Computed values

We ran r2SCAN on Cu3Mn2O6 (space group C2/m) (remark: the magnetic order is undecided) and found that its maximum on-site magnetic moment is 2.38 Bohr magnetons, its μ_0M_s is 0.00 T and its energy gain of the FM state over the most stable alternative spin configuration is -0.9 meV per magnetic atom. We ran r²SCAN+U on CuCoF6 (space group P2/c) and found that its maximum on-site magnetic moment is 3.09 Bohr magnetons and its μ_0M_s is 0.00 T. We ran r2SCAN on MnCoP$_2$ (space group Pmn2$_1$, No. 31) (remark: the magnetic order is undecided) and found that its maximum on-site magnetic moment is 0.75 Bohr magnetons, its μ_0M_s is 0.00 T, its magnitude of the spin polarization at the Fermi level is 0.0 % and its energy gain of the FM state over the most stable alternative spin configuration is -14 meV per magnetic atom. We ran r²SCAN+U on CoCrO$_4$ (cobalt(II) chromate) (space group Cmmm, No. 65) and found that its maximum on-site magnetic moment is 1.70 Bohr magnetons, its μ_0M_s is 0.22 T, its magnitude of the spin polarization at the Fermi level is 100 % and its energy gain of the FM state over the most stable alternative spin configuration is 95 meV per magnetic atom. We ran r²SCAN+rVV10 on Ni$_2$Mn$_3$V$_3$O$_{12}$ (space group P1, No. 1) and found that its maximum on-site magnetic moment is 3.30 Bohr magnetons, its μ_0M_s is 0.00 T and its energy gain of the FM state over the most stable alternative spin configuration is -27 meV per magnetic atom. When LiV$_4$O$_5$ (space group C2/m, No. 12) is calculated with r2SCAN, the maximum on-site magnetic moment is 1.93 Bohr magnetons, the μ_0M_s is 0.00 T, the magnitude of the spin polarization at the Fermi level is 0.0 % and the energy gain of the FM state over the most stable alternative spin configuration is -305 meV per magnetic atom. When Rb$_5$Sc$_3$Mo$_2$S$_{10}$ (space group C2/m, No. 12) is calculated with r²SCAN+rVV10, the maximum on-site magnetic moment is 1.61 Bohr magnetons. We ran r2SCAN on MnSeI (space group Pmmn, No. 59) and found that its maximum on-site magnetic moment is 3.98 Bohr magnetons, its μ_0M_s is 0.52 T, its magnitude of the spin polarization at the Fermi level is 100 % and its energy gain of the FM state over the most stable alternative spin configuration is 6 meV per magnetic atom. When AgNi(SeO$_3$)$_2$ (space group P2$_1$/c, No. 14) is calculated with r2SCAN, the maximum on-site magnetic moment is 1.53 Bohr magnetons, the μ_0M_s is 0.10 T and the energy gain of the FM state over the most stable alternative spin configuration is 23 meV per magnetic atom. When YFe$_2$P$_2$ (space group I4/mmm, No. 139) is calculated with r2SCAN, the maximum on-site magnetic moment is 1.02 Bohr magnetons, the μ_0M_s is 0.00 T, the magnitude of the spin polarization at the Fermi level is 0.0 % and the energy gain of the FM state over the most stable alternative spin configuration is -6.7 meV per magnetic atom. We ran PBE on KGdO2 (space group R-3m) and found that its maximum on-site magnetic moment is 6.80 Bohr magnetons, its μ_0M_s is 0.00 T and its energy gain of the FM state over the most stable alternative spin configuration is -7 meV per magnetic atom. When PbNbSe$_3$ (space group Pma2, No. 28) is calculated with r2SCAN, the maximum on-site magnetic moment is 0.49 Bohr magnetons, the μ_0M_s is 0.00 T, the magnitude of the spin polarization at the Fermi level is 0.0 % and the energy gain of the FM state over the most stable alternative spin configuration is -3 meV per magnetic atom.